| crystal | symmetry | system | functional | result |
|---|---|---|---|---|
| Y3ScO6 | R-3 | +2% uniaxial strain along [11-20] | HISS | theoretical energy band gap 7.00 eV |
| Pt₂AuCu | #123 | - | EAM (force field) | lowest zone-center optical phonon frequency (negative if imaginary) 73.51 cm⁻¹ |